Crystal  Space group  Case  Functional  Remark  Result
atomic Ru adsorbed on Ru(10-11)  -  -  r²SCAN+rVV10//rev-vdW-DF2  the same calculation in rev-vdW-DF2 missed its lab check  formation energy with solid elemental Ru as reference 0.86 eV
bare (111) face of Pt  -  one impact of a neutral 14.3 eV Xe atom, approach at 45° from perpendicular, extrapolated incoming path passing two first-layer Pt atoms at 1.30 and 0.93 Å, target temperature 0 K, depth increasing inward from the highest host atom  r²SCAN molecular dynamics  one trajectory, not a mean  total kinetic energy of the slab atoms after 89.9 fs 1.20 eV; total kinetic energy of the slab atoms after 131.4 fs 3.02 eV; total kinetic energy of the slab atoms after 171.6 fs 2.96 eV; total kinetic energy of the slab atoms after 229.9 fs 1.92 eV; total kinetic energy of the slab atoms after 268.9 fs 2.01 eV; total kinetic energy of the slab atoms after 309.7 fs 2.36 eV
bare Si(100), with buckled dimers (p(2×2))  -  band of the antisymmetric deformation of CH3 bonded to Si (mixed with the umbrella of CH3 bonded to N; 6 modes per cell) at the reacting site after the step SiMe3(NMe2) → SiMe3* + NMe2*, 1.2 nm² cell  PBEsol  not checked against measurements; the product may have lower forms  integrated IR absorption intensity per cell, polarised along the surface normal 4.3 km/mol
Ir(111) (clean surface)  -  surface Ir atom (bonded to 9 Ir, and to W of the adsorbate; level with the adsorbate-free surface's top heavy atom; one of 3 alike) beside the adsorbed product of the step W(CO)5* → W(CO)4* + CO* (earlier: W(CO)6 dissociates at its bond to CO), adsorbed at an areal density of 0.98/nm²  r²SCAN ΔSCF on r²SCAN+rVV10 geometries  its lab check passed, but had no case like this; the product may have lower forms  binding energy of the Ir 4f7/2 photoemission line (zero at the Fermi level, calibrated using one measured line) 60.49 eV; Ir 4f7/2 CLS relative to the substrate component -0.32 eV; initial-state part of BE(Ir 4f7/2) − BE(substrate Ir 4f7/2) -0.38 eV; final-state contribution to the Ir 4f7/2 core-level shift relative to the substrate peak 0.06 eV
low-density a-InGaZnO4 (ρ = 5.24 g/cm³)  -  Ga atom (bonded to 4 O; 2.80 Å from the defect) at an O vacancy holding one H (charge -1; as H on metal; the missing O was bonded to 2 Ga and 2 Zn; nearest metals Ga at 1.8 Å, Zn at 2.5 Å, Ga at 2.9 Å, In at 3.3 Å and Zn at 3.5 Å)  LAK on r²SCAN geometries  such values missed their lab check; a learned potential made the glass; it may ionize in a larger cell; metals trap two of the electrons, and in HSE06 such forms are almost never as stable as charge +1; includes a lasting rearrangement of the glass  C_Q(⁷¹Ga) 30.4 MHz
magnesium oxide MgO  #225  oxygen–magnesium divacancy (V_{O}–V_{Mg}), charge 0, atom: O with 5 Mg at 1.98 to 2.04 Å, 2.2 Å from the defect  PBEsol ΔSCF on r²SCAN geometries  such values missed their lab check  O 1s BE shift vs. pristine crystal -0.82 eV
the aqueous conversion of [Ag(C2H8N2)(H2O)2]⁺ (roughly tetrahedral, singlet, ligand bound by 2 amine N) to [Ag(C2H8N2)(H2O)]⁺ (linear, singlet, ligand bound by 1 amine N)  -  balanced by liquid water; ligand, in any protonation state: ethylenediamine  ωB97M-V/SMD//B3LYP-D4 with no outer waters  not checked against measurements  ΔG° at 25 °C 8.1 kJ mol⁻¹
atomic carbon on cubic fluorite PtAl2(110) at a coverage of one adatom per cell  -  cell cross-section parallel to the surface: 148 Å²  PBEsol + Boltzmann transport  the same calculation in r2SCAN missed its lab check on pure metals  diffusivity of surface scattering, 1 - p (0 if perfectly specular) 0.640; one surface's contribution to (ρ − ρ0)d in a thick film, averaged over all current directions 9.28 μΩ cm nm; surface-scattering contribution to the resistivity–thickness product per surface, thick-film limit, current along [1-10] 9.04 μΩ cm nm; surface-scattering contribution to the resistivity–thickness product per surface, thick-film limit, current along [001] 9.51 μΩ cm nm; diffuse-scattering cross-section of a single defect 41.8 Å²; defect contribution to resistivity times film thickness, relative to the clean surface and normalized to 1 defect/nm² 6.06 μΩ cm nm